DFT results

perovskite CrInO3; r²SCAN+rVV10; cell volume per atom: 10.4 A^3/atom
akimotoite (magnesium metasilicate), (10-11)-oriented surface; r²SCAN; surface formation energy: 1.28 J/m^2